{"formula": "amorphous In2O3", "case": "108 O atoms, defect-free, quenched sample 5", "xc": "DFT-r2SCAN", "remark": "such values missed their lab check; a learned potential made the glass", "site-averaged absolute value of C_Q for ¹⁷O (all O sites) [MHz]": 2.92, "site-averaged magnitude of the ¹⁷O NMR quadrupolar coupling C_Q (30 sites with 3 metal atoms in the first coordination shell) [MHz]": 4.52, "site-averaged magnitude of the ¹⁷O NMR quadrupolar coupling C_Q (76 sites with 4 metal atoms in the first coordination shell) [MHz]": 2.30}
{"formula": "amorphous gallium zinc oxide with an atomic Ga:Zn ratio of 5:1", "case": "without defects", "xc": "LAK on r2SCAN geometries", "remark": "such values missed their lab check; a learned potential made the glass", "mean absolute ¹⁷O quadrupolar coupling constant C_Q averaged over 8 quenched samples [MHz]": 4.64, "site-averaged absolute NQCC (C_Q) of O-17, minimum among 8 quenched structures [MHz]": 4.47, "highest per-sample mean magnitude of the ¹⁷O nuclear quadrupole coupling constant C_Q across 8 quenched samples [MHz]": 4.90, "1σ quench-to-quench scatter of the mean absolute C_Q of ¹⁷O (8 quenched samples) [MHz]": 0.16, "mean size of the quadrupole coupling C_Q of ⁶⁷Zn, mean over 8 quenched samples [MHz]": 21.1, "lowest average absolute ⁶⁷Zn quadrupole coupling constant C_Q of 8 quenched models [MHz]": 18.1}
{"formula": "amorphous In-Ga-Zn oxide (In:Ga:Zn = 5:1:6)", "case": "90 O atoms, defect-free, quenched sample 5", "xc": "HSE06 on r2SCAN geometries", "remark": "such values missed their lab check; a learned potential made the glass", "site-averaged absolute value of C_Q for ¹⁷O (all O sites) [MHz]": 3.22, "site-averaged magnitude of the ¹⁷O NMR quadrupolar coupling C_Q (24 sites with 3 metal atoms in the first coordination shell) [MHz]": 4.68, "site-averaged magnitude of the ¹⁷O NMR quadrupolar coupling C_Q (66 sites with 4 metal atoms in the first coordination shell) [MHz]": 2.68}
{"formula": "amorphous gallium zinc oxide with an atomic Ga:Zn ratio of 1:1", "case": "without defects", "xc": "DFT-r2SCAN", "remark": "such values missed their lab check; a learned potential made the glass", "mean absolute ¹⁷O quadrupolar coupling constant C_Q averaged over 8 quenched samples [MHz]": 4.22, "site-averaged absolute NQCC (C_Q) of O-17, minimum among 8 quenched structures [MHz]": 4.07, "highest per-sample mean magnitude of the ¹⁷O nuclear quadrupole coupling constant C_Q across 8 quenched samples [MHz]": 4.35, "1σ quench-to-quench scatter of the mean absolute C_Q of ¹⁷O (8 quenched samples) [MHz]": 0.09, "mean size of the quadrupole coupling C_Q of ⁶⁷Zn, mean over 8 quenched samples [MHz]": 21.8, "lowest average absolute ⁶⁷Zn quadrupole coupling constant C_Q of 8 quenched models [MHz]": 20.0}
{"formula": "amorphous gallium zinc oxide with an atomic Ga:Zn ratio of 1:2", "case": "84 O atoms, pristine structure from quench run 3", "xc": "DFT-r2SCAN", "remark": "such values missed their lab check; a learned potential made the glass", "site-averaged absolute value of C_Q for ¹⁷O (all O sites) [MHz]": 3.67, "site-averaged magnitude of the ¹⁷O NMR quadrupolar coupling C_Q (37 sites with 3 metal atoms in the first coordination shell) [MHz]": 4.86, "site-averaged magnitude of the ¹⁷O NMR quadrupolar coupling C_Q (47 sites with 4 metal atoms in the first coordination shell) [MHz]": 2.74}
{"formula": "amorphous In-Ga-Zn-O (In:Ga:Zn = 4:1:1)", "case": "102 O atoms, pristine structure from quench run 7", "xc": "HSE06 on r2SCAN geometries", "remark": "such values missed their lab check; a learned potential made the glass", "site-averaged absolute value of C_Q for ¹⁷O (all O sites) [MHz]": 3.76, "site-averaged magnitude of the ¹⁷O NMR quadrupolar coupling C_Q (45 sites with 3 metal atoms in the first coordination shell) [MHz]": 5.01, "site-averaged magnitude of the ¹⁷O NMR quadrupolar coupling C_Q (57 sites with 4 metal atoms in the first coordination shell) [MHz]": 2.77}
{"formula": "amorphous indium zinc oxide with an atomic In:Zn ratio of 5:1", "case": "without defects", "xc": "DFT-r2SCAN", "remark": "such values missed their lab check; a learned potential made the glass", "mean absolute ¹⁷O quadrupolar coupling constant C_Q averaged over 7 quenched samples [MHz]": 2.94, "site-averaged absolute NQCC (C_Q) of O-17, minimum among 7 quenched structures [MHz]": 2.85, "highest per-sample mean magnitude of the ¹⁷O nuclear quadrupole coupling constant C_Q across 7 quenched samples [MHz]": 3.03, "1σ quench-to-quench scatter of the mean absolute C_Q of ¹⁷O (7 quenched samples) [MHz]": 0.07, "mean size of the quadrupole coupling C_Q of ⁶⁷Zn, mean over 7 quenched samples [MHz]": 20.6, "lowest average absolute ⁶⁷Zn quadrupole coupling constant C_Q of 7 quenched models [MHz]": 18.2}
{"formula": "amorphous indium zinc oxide with an atomic In:Zn ratio of 2:1", "case": "96 O atoms, pristine structure from quench run 5", "xc": "HSE06 on r2SCAN geometries", "remark": "such values missed their lab check; a learned potential made the glass", "site-averaged absolute value of C_Q for ¹⁷O (all O sites) [MHz]": 2.90, "site-averaged magnitude of the ¹⁷O NMR quadrupolar coupling C_Q (19 sites with 3 metal atoms in the first coordination shell) [MHz]": 4.71, "site-averaged magnitude of the ¹⁷O NMR quadrupolar coupling C_Q (74 sites with 4 metal atoms in the first coordination shell) [MHz]": 2.45, "site-averaged magnitude of the ¹⁷O NMR quadrupolar coupling C_Q (3 sites with 5 metal atoms in the first coordination shell) [MHz]": 2.63}